* AgAl₄Se₇ (space group Pmn2₁): r²SCAN+rVV10 depth of the opposite-spin VBM below the overall VBM 0.02 eV, conduction band edge splitting ΔEc between spin channels 2.78 eV
* Rb₂NaPu₃O₁₂ (space group R3̄m): r²SCAN+U depth of the opposite-spin VBM below the overall VBM 0.09 eV, conduction band edge splitting ΔEc between spin channels 0.05 eV
* MnScInF₆ (space group P312): r²SCAN+U depth of the opposite-spin VBM below the overall VBM 0.41 eV, conduction band edge splitting ΔEc between spin channels 0.28 eV
* Ge₃MoF₉ (space group Cc): r²SCAN+U depth of the opposite-spin VBM below the overall VBM 0.52 eV, conduction band edge splitting ΔEc between spin channels 0.10 eV